Compound & Symmetry & System & Functional & Remark & Mean carrier speed at the Fermi energy [10⁵ m/s] \\
\hline
MgSc$_2$Ir & #123 & - & SCAN+rVV10 & doubtful & 4.085 \\
L10 NiFe & P4/mmm & +1.5% uniaxial strain along [100] & optPBE-vdW & doubtful & 4.365 \\
BaTeSe$_2$ & #99 & ε$_{biax}$ = +1% in the (001) plane & HSE & - & 4.365 \\
CdSnSe$_2$ & #123 & - & r²SCAN & doubtful & 7.397 \\